Calculations on Pt₅InAs (space group P4/mmm) with r2SCAN meta-GGA yield a magnetic moment of 0.00 Bohr magnetons per atom.
Calculations on Gd₂CBr (space group R3̄m) with r2SCAN meta-GGA yield an area-weighted mean surface energy from the Wulff construction of 0.66 J/m², a Wulff area fraction of the main facet family of 46 %, a flatness of the equilibrium crystal habit of 2.33, an equilibrium crystal shape (ECS) elongation of 1 and an energy of formation of a 5 nm nanocrystal of -0.976 eV atom⁻¹.
With our DFT code (r2SCAN), we obtain for CuGaO2 with 15% CuAlO2, doped with 10^16.6 cm⁻³ Mg, grown at 450 °C with anion share 1 and copper share 1 and 10^−1 bar of hydrogen, annealed at 450 °C (remark: hydrogen from H2 or its compound with the anion, whichever gives it the lower chemical potential) a log10 p (cm^-3) of 18.25, a thermal ionisation energy of the acceptor of 0.466 eV and a supersaturation in energy terms of -0.881 eV.
Calculations on ZrGa₂ (space group Cmmm) with r2SCAN meta-GGA yield an E_form of -0.62 eV atom⁻¹.
Calculations on ZnTe containing 10^18 Li atoms/cm³, grown at 925 °C and anion richness 1 (0 = anion-poor, 1 = anion-rich) with HSE (33% exact exchange) defect energies in mass action yield a log10 p (cm^-3) of 18.13, a log10 of the solubility limit in cm⁻³ of 20.31 and a supersaturation in energy terms of -0.759 eV.
Calculations on BP, doped with 10^18.43 cm⁻³ Be, grown at 1100 °C with anion share 0.6 with VASP (PBEsol with hybrid band edges) yield a log10 p (cm^-3) of 18.16, a log10 of the solubility limit in cm⁻³ of 18.78 and a supersaturation in energy terms of -0.185 eV.
Calculations on Ba₃Cd₂Zn₄O₉ (space group C2/m) with r2SCAN meta-GGA yield a mass per unit volume of 6.74 g cm⁻³, a signed distance to the hull of all other phases (positive above) of 39 meV atom⁻¹ and a cohesive energy Ec of 4.14 eV atom⁻¹.
Calculations on Zr2N2S (space group P-3m1) with r2SCAN+rVV10 yield an E_form of -2.03 eV atom⁻¹.
With r2SCAN meta-GGA, we obtain for Rb₃IrF₆ (space group P2₁/c) a calculated E_gap of 3.12 eV.
Calculations on the (110) surface of Na2Au (space group I4/mcm) (another cut) with DFT (PBE) yield a work function φ of 2.42 eV.
Calculations on H in an interstitial position in TaRe₂Si₂ (space group I4/mmm) with r2SCAN meta-GGA yield a binding energy for single-H insertion of -0.45 eV, a relaxation volume of one H interstitial of 2.5 Å3 and a total magnetic moment of the cell with one extra H atom relative to the pristine cell of 0.00 Bohr magnetons.
Calculations on CaGa4 (space group C2/m) with r2SCAN meta-GGA yield a magnetic moment of 0.00 Bohr magnetons per atom.
Calculations on H in an interstitial position in NbVO₅ (space group P2₁/c) with the study of a defect (r2SCAN+rVV10, against HSE06's band edges, with one trapped carrier's self-interaction removed) yield a mid-gap defect formation energy in the most favourable chemical-potential limit of -0.82 eV.
Calculations on LaLu₂Cu₄ (space group Immm) with r2SCAN meta-GGA yield a mass per unit volume of 8.74 g cm⁻³, a signed distance to the hull of all other phases (positive above) of 32 meV atom⁻¹, a cohesive energy Ec of 4.23 eV atom⁻¹ and an electronic density of states at the Fermi level N(EF) of 0.68 per eV per atom.
Calculations on KNaO (space group P4/nmm) with HSE06+D3 yield a calculated E_gap of 4.30 eV.
Calculations on the (112̄0) face of TlScS₂ (space group P6₃/mmc) (against: TiO2) with r2SCAN+rVV10 yield an E_vac − E_VBM (semilocal DFT) of 4.27 eV and an EA (semi-local DFT) of 3.12 eV.